First-principles data

Co<sub>2</sub>MgO<sub>3</sub> (space group P3m1) was studied in DFT-PBEsol, where its magnetic moment equals 0.96 μB per atom. ScCuRbN<sub>2</sub> (space group P-4m2) (+1% uniaxial strain along [100]) was studied in DFT-PBE, where its magnetic moment equals 0.12 μB per atom. Within DFT-PBEsol, FeCrSi2 (space group P21) (+3% uniaxial strain along [100], other dimensions held) is found to have a magnetic moment of 0.26 μB per atom. Within DFT (LDA), FeB2N3 (space group R32) (spins alternating (10-10) planes) is found to have a magnetic moment of 0.00 μB per atom.